According to transition-state theory on r2SCAN+rVV10, the reaction O-H* + CoCp2 → O-Co(C5H5)* + CpH (CoCp2 = bis(cyclopentadienyl)cobalt) at a full inhibitor layer of acetic acid (bound by AcOH + OH* → C2H3O2* + H2O; 0.7 per nm²) on methylated a-SiO2 (SiOCH model) with 2.8 Si-CH3 and 1.4 OH per nm² (at a gas pressure of 10 Pa, in a 1.45 nm² simulation cell) (remark: not checked against measurements; one patch of a glass that a learned potential made; the slab may have a lower form; with estimated vibrations) has an Arrhenius desorption energy E_des of the gaseous product, T = 250 °C of 1.11 eV, a log10 of the product desorption prefactor in s⁻¹ (250 °C) of 19.2 and a log10(k_des/s⁻¹) of the gaseous product at 250 °C of 8.5.